Computed values

rhombohedral IrRu (No. 166); PW91; density of states within about 0.4 eV of the Fermi level 0.926 states/eV per atom
tetragonal ordered CdS0.4Se0.4Te0.2 (No. 119); GGA-PBEsol; bulk modulus 53 GPa